1. TmCrO3 (Pnma): r2SCAN+U (remark: without scattering by spins) lattice thermal conductivity along the a axis at room temperature from the Boltzmann transport equation with r2SCAN+U 9.29 W/(m K), b-axis κL at room temperature from the phonon BTE with r2SCAN+U 7.82 W/(m K), κL along c at room temperature (r2SCAN+U, phonon BTE) 8.38 W/(m K), largest principal value of the r2SCAN+U BTE lattice thermal conductivity tensor at room temperature 9.29 W/(m K), κl,avg (300 K, isotopically pure, BTE, r²SCAN+U) 8.53 W/(m K)
2. Na2Ni3O5 (No. 2): r2SCAN+U (remark: without scattering by spins) lattice thermal conductivity along the a axis at room temperature from the Boltzmann transport equation with r2SCAN+U 11.13 W/(m K), b-axis κL at room temperature from the phonon BTE with r2SCAN+U 8.77 W/(m K), κL along c at room temperature (r2SCAN+U, phonon BTE) 7.42 W/(m K), largest principal value of the r2SCAN+U BTE lattice thermal conductivity tensor at room temperature 11.75 W/(m K), κl,avg (300 K, isotopically pure, BTE, r²SCAN+U) 9.51 W/(m K)
3. wurtzite CoO (P63mc): r2SCAN+U (remark: without scattering by spins) lattice thermal conductivity along the a axis at room temperature from the Boltzmann transport equation with r2SCAN+U 52.73 W/(m K), b-axis κL at room temperature from the phonon BTE with r2SCAN+U 52.73 W/(m K), κL along c at room temperature (r2SCAN+U, phonon BTE) 59.91 W/(m K), largest principal value of the r2SCAN+U BTE lattice thermal conductivity tensor at room temperature 59.91 W/(m K), κl,avg (300 K, isotopically pure, BTE, r²SCAN+U) 55.15 W/(m K)
4. BaCo3(P2O7)2 (No. 14): r2SCAN+U (remark: without scattering by spins) lattice thermal conductivity along the a axis at room temperature from the Boltzmann transport equation with r2SCAN+U 2.58 W/(m K), b-axis κL at room temperature from the phonon BTE with r2SCAN+U 1.95 W/(m K), κL along c at room temperature (r2SCAN+U, phonon BTE) 2.43 W/(m K), largest principal value of the r2SCAN+U BTE lattice thermal conductivity tensor at room temperature 2.62 W/(m K), κl,avg (300 K, isotopically pure, BTE, r²SCAN+U) 2.28 W/(m K)
5. Mg2Mo3O8 (No. 186): r2SCAN+U lattice thermal conductivity along the a axis at room temperature from the Boltzmann transport equation with r2SCAN+U 22.63 W/(m K), b-axis κL at room temperature from the phonon BTE with r2SCAN+U 22.63 W/(m K), κL along c at room temperature (r2SCAN+U, phonon BTE) 12.07 W/(m K), largest principal value of the r2SCAN+U BTE lattice thermal conductivity tensor at room temperature 22.63 W/(m K), mean free path at which the normalized cumulative κph reaches 0.5 at room temperature in r²SCAN+U BTE calculations 78.2 nm, κl,avg (300 K, isotopically pure, BTE, r²SCAN+U) 20.16 W/(m K)
6. Cu2NiO2 (No. 15): r2SCAN+U (remark: without scattering by spins) lattice thermal conductivity along the a axis at room temperature from the Boltzmann transport equation with r2SCAN+U 4.52 W/(m K), b-axis κL at room temperature from the phonon BTE with r2SCAN+U 3.17 W/(m K), κL along c at room temperature (r2SCAN+U, phonon BTE) 6.73 W/(m K), largest principal value of the r2SCAN+U BTE lattice thermal conductivity tensor at room temperature 8.69 W/(m K), κl,avg (300 K, isotopically pure, BTE, r²SCAN+U) 5.53 W/(m K)
7. K2NiO2 (No. 139): r2SCAN+U (remark: without scattering by spins) lattice thermal conductivity along the a axis at room temperature from the Boltzmann transport equation with r2SCAN+U 3.27 W/(m K), b-axis κL at room temperature from the phonon BTE with r2SCAN+U 3.27 W/(m K), κL along c at room temperature (r2SCAN+U, phonon BTE) 4.82 W/(m K), largest principal value of the r2SCAN+U BTE lattice thermal conductivity tensor at room temperature 4.82 W/(m K), κl,avg (300 K, isotopically pure, BTE, r²SCAN+U) 3.82 W/(m K)
8. NiTi2O5 (Cmcm): r2SCAN+U (remark: without scattering by spins) lattice thermal conductivity along the a axis at room temperature from the Boltzmann transport equation with r2SCAN+U 9.30 W/(m K), b-axis κL at room temperature from the phonon BTE with r2SCAN+U 8.63 W/(m K), κL along c at room temperature (r2SCAN+U, phonon BTE) 8.68 W/(m K), largest principal value of the r2SCAN+U BTE lattice thermal conductivity tensor at room temperature 9.30 W/(m K), κl,avg (300 K, isotopically pure, BTE, r²SCAN+U) 8.91 W/(m K)
9. tialite (Al2TiO5): r2SCAN+U lattice thermal conductivity along the a axis at room temperature from the Boltzmann transport equation with r2SCAN+U 11.61 W/(m K), b-axis κL at room temperature from the phonon BTE with r2SCAN+U 13.04 W/(m K), κL along c at room temperature (r2SCAN+U, phonon BTE) 12.45 W/(m K), largest principal value of the r2SCAN+U BTE lattice thermal conductivity tensor at room temperature 13.04 W/(m K), mean free path at which the normalized cumulative κph reaches 0.5 at room temperature in r²SCAN+U BTE calculations 90.0 nm, κl,avg (300 K, isotopically pure, BTE, r²SCAN+U) 12.40 W/(m K) [experiment: thermal conductivity 2 W/(m K) (tialite, ceramic, sintered at 1500 C, density only 2.9-3.0 g/cm3), thermal conductivity 2 W/(m K)]
10. Co4InO8 (No. 216): r2SCAN+U (remark: without scattering by spins) lattice thermal conductivity along the a axis at room temperature from the Boltzmann transport equation with r2SCAN+U 18.23 W/(m K), b-axis κL at room temperature from the phonon BTE with r2SCAN+U 17.41 W/(m K), κL along c at room temperature (r2SCAN+U, phonon BTE) 17.84 W/(m K), largest principal value of the r2SCAN+U BTE lattice thermal conductivity tensor at room temperature 18.68 W/(m K), κl,avg (300 K, isotopically pure, BTE, r²SCAN+U) 17.99 W/(m K)
11. CaV2O5 (No. 59): r2SCAN+U (remark: without scattering by spins) lattice thermal conductivity along the a axis at room temperature from the Boltzmann transport equation with r2SCAN+U 6.72 W/(m K), b-axis κL at room temperature from the phonon BTE with r2SCAN+U 8.03 W/(m K), κL along c at room temperature (r2SCAN+U, phonon BTE) 4.34 W/(m K), largest principal value of the r2SCAN+U BTE lattice thermal conductivity tensor at room temperature 8.03 W/(m K), κl,avg (300 K, isotopically pure, BTE, r²SCAN+U) 6.40 W/(m K)
12. Ba4FeTaO8 (No. 65): r2SCAN+U (remark: without scattering by spins) lattice thermal conductivity along the a axis at room temperature from the Boltzmann transport equation with r2SCAN+U 4.96 W/(m K), b-axis κL at room temperature from the phonon BTE with r2SCAN+U 3.54 W/(m K), κL along c at room temperature (r2SCAN+U, phonon BTE) 4.71 W/(m K), largest principal value of the r2SCAN+U BTE lattice thermal conductivity tensor at room temperature 4.96 W/(m K), κl,avg (300 K, isotopically pure, BTE, r²SCAN+U) 4.42 W/(m K)
13. MgVO3 (No. 63): r2SCAN+U (remark: without scattering by spins) lattice thermal conductivity along the a axis at room temperature from the Boltzmann transport equation with r2SCAN+U 14.74 W/(m K), b-axis κL at room temperature from the phonon BTE with r2SCAN+U 10.12 W/(m K), κL along c at room temperature (r2SCAN+U, phonon BTE) 14.03 W/(m K), largest principal value of the r2SCAN+U BTE lattice thermal conductivity tensor at room temperature 14.74 W/(m K), κl,avg (300 K, isotopically pure, BTE, r²SCAN+U) 13.04 W/(m K)
14. AlMoO4 (No. 65): r2SCAN+U (remark: without scattering by spins) lattice thermal conductivity along the a axis at room temperature from the Boltzmann transport equation with r2SCAN+U 23.32 W/(m K), b-axis κL at room temperature from the phonon BTE with r2SCAN+U 18.29 W/(m K), κL along c at room temperature (r2SCAN+U, phonon BTE) 23.88 W/(m K), largest principal value of the r2SCAN+U BTE lattice thermal conductivity tensor at room temperature 23.88 W/(m K), κl,avg (300 K, isotopically pure, BTE, r²SCAN+U) 22.50 W/(m K)
15. RbCrUO6 (P21/c): r2SCAN+U (remark: without scattering by spins) lattice thermal conductivity along the a axis at room temperature from the Boltzmann transport equation with r2SCAN+U 0.41 W/(m K), b-axis κL at room temperature from the phonon BTE with r2SCAN+U 0.93 W/(m K), κL along c at room temperature (r2SCAN+U, phonon BTE) 0.93 W/(m K), largest principal value of the r2SCAN+U BTE lattice thermal conductivity tensor at room temperature 0.93 W/(m K), κl,avg (300 K, isotopically pure, BTE, r²SCAN+U) 0.75 W/(m K)
16. Ba3Mn2O8 (No. 166): r2SCAN+U (remark: without scattering by spins) lattice thermal conductivity along the a axis at room temperature from the Boltzmann transport equation with r2SCAN+U 0.93 W/(m K), b-axis κL at room temperature from the phonon BTE with r2SCAN+U 0.93 W/(m K), κL along c at room temperature (r2SCAN+U, phonon BTE) 1.10 W/(m K), largest principal value of the r2SCAN+U BTE lattice thermal conductivity tensor at room temperature 1.10 W/(m K), κl,avg (300 K, isotopically pure, BTE, r²SCAN+U) 0.98 W/(m K)